Computed values

At the HSE06 level, CuInMg2S4 [I-42m] shows a theoretical smallest direct gap of 2.427 eV. At the PBEsol level, As3B4P [Cm] shows a mean electronic relative permittivity of 9.634 and a long-wavelength refractive index (mean over directions) of 3.104.